Computed values

HSE06 run on Al3Co5Si6Zn in C2/m, small pair separation (remark: doubtful: it includes the strain energy of another functional's geometry) finished: defect–defect interaction energy (negative if attractive) = 1.391 eV
PBEsol run on InSn5, (010) film, about 14 Å thick ({110} on the underlying tetragonal axes) finished: WF = 4.04 eV
r2SCAN+SOC run on SbZr(010) in Cmcm, 15.6 Å thick film (remark: doubtful: it includes the strain energy of another functional's geometry) finished: surface energy per unit area = 0.92 J m-2
r²SCAN run on SSc4(10-11) in R-3m, 8.8 Å thick film finished: nearest-neighbor distance averaged over all atoms = 2.765 Å
HSE06 run on As2BaHf(11-20) in R-3m, 8.0 Å thick film finished: computed band gap Eg = 0.78 eV
PBEsol run on Al5Ir6Zr(010) in Cmmm, 12.5 Å thick film finished: electronic DOS in a window of about ±0.2 eV centered on the Fermi energy = 0.555 states/eV per atom
PBEsol+D3(BJ)+U run on alpha-CuH4O4P2, Si_P center, Si doping level: 12.5% finished: total spin moment per cell = 3 μB, maximum site-projected spin moment = 0.748 μB
HSE06 run on Y5AsSb4 in I4/mmm, (100) surface, 4.3 Å film finished: E_vac − E_CBM = 3.46 eV
SOGGA run on CuC3NH4I in P-1, 2D sheet, 1L nanosheet finished: E_vac − E_VBM = 4.26 eV
r2SCAN+rVV10 run on Co2Ge2PdPt in P4mm, neutral Co_Pt center, relative to the pure elements, supercell of 24 atoms finished: E_f = 0.84 eV
TM run on CoFe10Ni in P-1 finished: computed band gap Eg = 0.00 eV
vdW-DF run on Ta6Nb in R-3, (10-10) surface, 10.6 Å film (remark: doubtful: it includes the strain energy of another functional's geometry) finished: surface energy per unit area = 2.46 J m-2